Simulation summary

Q: What does PET-OMat-S (machine-learned potential) give for AgSbSe3 [No. 63]?
A: The lowest Γ-point phonon frequency excluding acoustic modes (imaginary reported as negative) is -55.84 cm⁻¹.

Task: estimate the r²SCAN result for Cu3PTe4 [No. 215] (remark: metallic, and in good metals electrons carry most of the heat; the lattice part leaves out scattering by electrons, so may be too high).
Answer: lowest Γ-point phonon frequency excluding acoustic modes (imaginary reported as negative) 53.82 cm⁻¹, κl,avg (300 K) 5.868 W/mK and isotropic average of the lattice thermal conductivity tensor at room temperature in the absence of isotopic disorder 5.954 W/mK

Q: What does HSE06 give for CaPt2Zn3 [P6/mmm]?
A: The lowest Γ-point phonon frequency excluding acoustic modes (imaginary reported as negative) is 87.06 cm⁻¹.

Q: What does GGA-PBEsol give for Zr6Al2GaC3 [C2/m] (-2% biaxial strain in the (001) plane)?
A: The lowest Γ-point phonon frequency excluding acoustic modes (imaginary reported as negative) is 95.91 cm⁻¹.

Q: What does PET-OMat-S (machine-learned potential) give for Ru5Ni [P-6m2] (at 10 GPa)?
A: The lowest Γ-point phonon frequency excluding acoustic modes (imaginary reported as negative) is 86.10 cm⁻¹.

Task: estimate the GGA-PBEsol result for PbSi3CGe3 [No. 25] (+3.6% biaxial strain in the (100) plane, other dimensions held).
Answer: lowest Γ-point phonon frequency excluding acoustic modes (imaginary reported as negative) 74.67 cm⁻¹

Task: estimate the GGA-PBEsol result for Sc3NiCu2 [No. 65] (-1.5% biaxial strain in the (001) plane).
Answer: lowest Γ-point phonon frequency excluding acoustic modes (imaginary reported as negative) 52.96 cm⁻¹

Q: What does GGA-PBEsol give for BeZnS2 [Pmc21]?
A: The lowest Γ-point phonon frequency excluding acoustic modes (imaginary reported as negative) is 79.48 cm⁻¹, the average high-frequency dielectric constant is 5.755 and the isotropically averaged refractive index n(λ → ∞) is 2.399.

Task: estimate the HSE06 result for PdSn [No. 63].
Answer: lowest Γ-point phonon frequency excluding acoustic modes (imaginary reported as negative) 64.69 cm⁻¹

Task: estimate the PET-OMat-S (machine-learned potential) result for ZnAl6SnN8 [No. 111].
Answer: lowest Γ-point phonon frequency excluding acoustic modes (imaginary reported as negative) 147.2 cm⁻¹, κl,avg (300 K) 49.14 W/mK, κL (⊥ c, 300 K) 52.70 W/mK, lattice thermal conductivity κL along c at room temperature 42.02 W/mK and isotropic average of the lattice thermal conductivity tensor at room temperature in the absence of isotopic disorder 52.96 W/mK

Q: What does GGA-PBEsol give for BeCu2SiS4 [No. 121] (+3% biaxial strain in the (100) plane)?
A: The lowest Γ-point phonon frequency excluding acoustic modes (imaginary reported as negative) is 103.7 cm⁻¹, the average high-frequency dielectric constant is 7.537 and the isotropically averaged refractive index n(λ → ∞) is 2.745.

Q: What does PET-OMat-S (machine-learned potential) give for InGaAlSb3 [Pmm2]?
A: The lowest Γ-point phonon frequency excluding acoustic modes (imaginary reported as negative) is 34.64 cm⁻¹, the κl,avg (300 K) is 10.66 W/mK and the isotropic average of the lattice thermal conductivity tensor at room temperature in the absence of isotopic disorder is 10.73 W/mK.

Task: estimate the PET-OMat-S (machine-learned potential) result for Ta2CrFe [No. 225] (+2% biaxial strain in the (001) plane).
Answer: lowest Γ-point phonon frequency excluding acoustic modes (imaginary reported as negative) 147.2 cm⁻¹

Task: estimate the r²SCAN result for Ag2CdSiSSe3 [No. 8] (+1% biaxial strain in the (001) plane).
Answer: lowest Γ-point phonon frequency excluding acoustic modes (imaginary reported as negative) 29.78 cm⁻¹

Task: estimate the PET-OMat-S (machine-learned potential) result for KGeP [No. 160].
Answer: lowest Γ-point phonon frequency excluding acoustic modes (imaginary reported as negative) 90.14 cm⁻¹

Task: estimate the PET-OMat-S (machine-learned potential) result for WAlC2 [No. 156].
Answer: lowest Γ-point phonon frequency excluding acoustic modes (imaginary reported as negative) 171.8 cm⁻¹

Q: What does r²SCAN+D3(BJ) give for scheelite scandium vanadate (+1.5% biaxial strain in the (001) plane)?
A: The lowest Γ-point phonon frequency excluding acoustic modes (imaginary reported as negative) is 187.4 cm⁻¹, the average high-frequency dielectric constant is 5.552, the isotropically averaged refractive index n(λ → ∞) is 2.356 and the birefringence (ne − no) is -0.157.

Q: What does GGA-PBEsol give for Cd5SSe4 [No. 160]?
A: The lowest Γ-point phonon frequency excluding acoustic modes (imaginary reported as negative) is 24.31 cm⁻¹, the κl,avg (300 K) is 6.790 W/mK, the κL (⊥ c, 300 K) is 6.728 W/mK and the isotropic average of the lattice thermal conductivity tensor at room temperature in the absence of isotopic disorder is 6.952 W/mK.

Q: What does LDA give for nitrogen (N) [No. 194] (+4.5% uniaxial strain along [11-20])?
A: The lowest Γ-point phonon frequency excluding acoustic modes (imaginary reported as negative) is -68.97 cm⁻¹.

Q: What does r²SCAN give for In5AlP4As2 [No. 156] (+2.4% biaxial strain in the (0001) plane, other dimensions held)?
A: The lowest Γ-point phonon frequency excluding acoustic modes (imaginary reported as negative) is 34.05 cm⁻¹.

Task: estimate the vdW-DF2 result for CrAu3 [No. 221].
Answer: lowest Γ-point phonon frequency excluding acoustic modes (imaginary reported as negative) 66.15 cm⁻¹

Task: estimate the r²SCAN result for Sn5S2Te3 [C2/m] (on the lattice of Ge5S2Te3).
Answer: lowest Γ-point phonon frequency excluding acoustic modes (imaginary reported as negative) -25.02 cm⁻¹

Task: estimate the PET-OMat-S+D3(BJ) (machine-learned potential) result for W2S3Te [No. 156] (+2% uniaxial strain along [11-20]).
Answer: lowest Γ-point phonon frequency excluding acoustic modes (imaginary reported as negative) 24.20 cm⁻¹

Q: What does vdW-DF-cx give for CuAu-ordered copper aluminum diselenide (+0.8% uniaxial strain along [110]) (remark: doubtful: differences from other cells or methods may come from unequal k-meshes, smearings or other settings)?
A: The lowest Γ-point phonon frequency excluding acoustic modes (imaginary reported as negative) is 51.00 cm⁻¹.